Task: estimate the HISS result for Ti2PdCu2Zn2 (No. 166).
Answer: density of states within about 0.2 eV of the Fermi level 0.287 states/eV per atom, spin polarisation near the Fermi level -11.08 % and largest spin moment on one atom 0.553 μB